{"compound": "Mg₃PtCu₂", "space_group": "P3̄m1", "method": "DFT (r2SCAN)", "real part of the dielectric function at 633 nm": -17, "Im(ε) at 633 nm": 13}
{"compound": "Mo₂Rh₉Zn", "space_group": "P4/mmm", "method": "DFT (r2SCAN)", "real part of the dielectric function at 633 nm": -9.2, "Im(ε) at 633 nm": 64}
{"compound": "Ta₂RhAu", "space_group": "P4mm", "method": "DFT (r2SCAN)", "real part of the dielectric function at 633 nm": 12, "Im(ε) at 633 nm": 24}
{"compound": "Hg₂SnI₂", "space_group": "Cmmm", "method": "r²SCAN+rVV10", "real part of the dielectric function at 633 nm": 6.6, "Im(ε) at 633 nm": 3.4}